Computed values

- β-silicon nitride (#176), substitutional C on the Si site complexed with substitutional O on the N site, charge -1, on the N site with 3 Si at 1.73 to 1.74 Å: r2SCAN q_Bader(Si) for one atom 5.7 Å from the defect center 3.09 e
- clean Si(100)-p(2×2) with buckled dimers, surface Si atom (bonded to 3 Si, and to F of the adsorbate; 0.3 Å below the adsorbate-free surface's top heavy atom) beside reacted SiF4 (split into F3Si (on Si) and F (on Si)), coverage 0.85 per nm²: r²SCAN on r²SCAN+rVV10 geometries (remark: other products may be lower) net Bader charge of the silicon atom in the ground state 0.75 e, net Bader charge of the core-ionized silicon atom, core-hole charge included -0.20 e
- (101) surface of α-cristobalite SiO2 with Si-CH3 groups at a coverage of 4.9 nm⁻², surface Si atom (bonded to 3 O, and to F of the adsorbate; 2.3 Å below the adsorbate-free surface's top heavy atom) beside reacted ClF3 (split into ClF (with no bond to the surface), CH3F (with CH3 from the slab, with no bond to the surface) and F (on Si)), coverage 0.61 per nm²: r²SCAN on r²SCAN+rVV10 geometries (remark: other products may be lower) net Bader charge of the silicon atom in the ground state 3.24 e, net Bader charge of the core-ionized silicon atom, core-hole charge included 3.54 e
- clean (001) face of TiSi2 in the C54 structure, Si atom (in SiH3; bonded to 3 H, and to 2 Si and 2 Ti of the surface) of reacted Si2H6 (split into 2 × SiH3 (on Si and Ti)), coverage 0.64 per nm²: r²SCAN on r²SCAN+rVV10 geometries (remark: the thin slab distorts; the surface is metastable, as it has a lower form; other products may be lower) net Bader charge of the silicon atom in the ground state 1.31 e, net Bader charge of the core-ionized silicon atom, core-hole charge included -0.05 e, ΔN_Bader of the adsorbate (core-hole state minus ground state, overestimates charge transfer) 1.64
- tungsten carbide (WC) (#187), vacancy-assisted Si migration, on W's site, paired with a vacancy of W: r2SCAN QTAIM (Bader) net atomic charge of Si at the saddle point 1.94 e, transition-state silicon magnetic moment 0.0 Bohr magnetons, saddle-point relaxation volume 0.0 Å^3, closest Si-C contact in the saddle-point configuration 2.07 Å, closest Si-W contact in the saddle-point configuration 2.57 Å
- Si0.5Ge0.5(100)-(2×1) slab whose dimer atoms each carry one H, surface Si atom (bonded to 3 Ge, and to Hf of the adsorbate; level with the adsorbate-free surface's top heavy atom) beside the adsorbed product of the step Si-H* + HfCl4 → Si-HfCl3* + HCl, coverage 0.82 per nm²: r²SCAN on r²SCAN+rVV10 geometries (remark: one random arrangement of the alloy; the product may have lower forms) net Bader charge of the silicon atom in the ground state -0.08 e, net Bader charge of the core-ionized silicon atom, core-hole charge included -0.81 e
- (2×2)-O_fcc/Ir(111) at θ_O = 0.25, Si atom (bonded to O and 3 C) of intact adsorbed SiMe3(OMe), coverage 0.98 per nm²: r²SCAN on r²SCAN+rVV10 geometries (remark: a bond of the surface opens) net Bader charge of the silicon atom in the ground state 2.88 e, net Bader charge of the core-ionized silicon atom, core-hole charge included 2.20 e, ΔN_Bader of the adsorbate (core-hole state minus ground state, overestimates charge transfer) 0.32
- clean Ru(0001), Si atom (bonded to N and 3 C) of intact adsorbed trimethyl(pyrrolidino)silane, coverage 0.99 per nm²: r²SCAN on r²SCAN+rVV10 geometries net Bader charge of the silicon atom in the ground state 2.84 e
- ditungsten carbide (W2C) (#162), substitutional Si on the C site, the lowest of the inequivalent sites: r2SCAN partial charge on silicon from Bader analysis 0.43 e, Si magnetic moment 0.0 Bohr magnetons, trace of the relaxation volume tensor 11.2 Å^3, closest Si-W contact 2.28 Å
- adsorbate-free (111) surface of CoSi2 with Si/Co/Si as its top three atomic layers, surface Si atom (bonded to 3 Co and Si, and to Co of the adsorbate; 0.1 Å above the adsorbate-free surface's top heavy atom) beside reacted Co(CO)3(NO) (split into C2CoNO3 (on Co and Si) and CO (on Co)), coverage 0.91 per nm²: r²SCAN on r²SCAN+rVV10 geometries (remark: other products may be lower) net Bader charge of the silicon atom in the ground state 0.58 e, net Bader charge of the core-ionized silicon atom, core-hole charge included -0.30 e
- AlN(10-10), with one NH2 on each top Al and one H on each top N, Si atom (in C3H9Si; bonded to 3 C, and to N of the surface) of the adsorbed product of the step N-H* + SiMe3(NMe2) → N-SiMe3* + HNMe2, coverage 1.08 per nm²: r²SCAN on r²SCAN+rVV10 geometries (remark: the product may have lower forms) net Bader charge of the silicon atom in the ground state 2.87 e, net Bader charge of the core-ionized silicon atom, core-hole charge included 2.15 e, ΔN_Bader of the adsorbate (core-hole state minus ground state, overestimates charge transfer) 0.32
- bare monoclinic HfO2(-111), Si atom (bonded to 2 N and 2 C) of intact adsorbed SiMe2(NMe2)2, coverage 0.76 per nm²: r²SCAN on r²SCAN+rVV10 geometries (remark: at best metastable, as a reacted form is lower) net Bader charge of the silicon atom in the ground state 2.89 e, net Bader charge of the core-ionized silicon atom, core-hole charge included 2.27 e, ΔN_Bader of the adsorbate (core-hole state minus ground state, overestimates charge transfer) 0.14